First-principles data

Within PBEsol on HSE06 geometries, a Cl substitutional on C complexed with a vanadium substitutional on Si in 4H-silicon carbide (4H polytype, charge +2, spin 1, on the quasi-cubic site of C and the quasi-cubic site of Si, about C3v symmetry, nucleus: V with 4 C at 1.98 to 2.41 Å and 1 Cl at 2.35 Å, part of the defect and with the most spin) (remark: transition-metal guests' couplings missed their lab check; the orbital term is left out, and may be large) is found to have an isotropic ⁵¹V hyperfine coupling a of -92.0 MHz and an axial ⁵¹V hyperfine coupling b (A∥ = a + 2b) of 33.9 MHz.